Task: estimate the PET-OMat-S (machine-learned potential) result for Nb2CoRh5 (space group I4/mmm).
Answer: bulk modulus K 227 GPa

Q: What does DFT-PBEsol give for Cr₄C₅ (space group I4/m, no. 87)?
A: The bulk modulus K is 291 GPa.

Task: estimate the DFT-HSE06 result for Ba2HgBiSb (space group P21/m).
Answer: bulk modulus K 29 GPa

Q: What does DFT-PBEsol give for TiNi₂P₂ (space group I4/mmm, no. 139)?
A: The bulk modulus K is 196 GPa.

Q: What does MACE-MPA-0 (machine-learned potential) give for Ta₆WPt (space group I4/mmm, no. 139)?
A: The bulk modulus K is 254 GPa.

Q: What does PET-OMat-S+D3(BJ) (machine-learned potential) give for AgHg₂ScSe₃S (space group Cm, no. 8)?
A: The bulk modulus K is 47 GPa.

Task: estimate the PET-OMat-S (machine-learned potential) result for PtNiCuAl₃ (space group P4mm, no. 99).
Answer: bulk modulus K 148 GPa

Task: estimate the DFT-PBEsol result for CsSrAlI₆ (space group P312, no. 149).
Answer: bulk modulus K 9 GPa

Task: estimate the GFN1-xTB (tight binding) result for In₅P₃As₂ (space group C2, no. 5).
Answer: bulk modulus K 61 GPa

Q: What does DFT-r2SCAN give for W₂MoCr (space group Fm3̄m, no. 225)?
A: The bulk modulus K is 295 GPa.

Task: estimate the DFT-PBEsol result for Hf₂TiNi (space group P4mm, no. 99).
Answer: bulk modulus K 133 GPa

Q: What does PET-OMat-S (machine-learned potential) give for LiCaN (space group P4₂/mmc, no. 131)?
A: The bulk modulus K is 64 GPa.